r²SCAN+rVV10 run on enol-form Hacac on the clean Ru(0001) surface, molecularly adsorbed at 0.99 per nm² finished: closest bonding distance of adsorbate C to surface Ru = 2.17 Å, closest bonding distance of adsorbate O to surface Ru = 2.11 Å, closest bonding distance of adsorbate H to surface Ru = 1.84 Å, largest C-O bond length change upon adsorption = 0.100 Å, largest C-H bond length change upon adsorption = 0.096 Å, largest change in C–C bond distance upon adsorption = 0.049 Å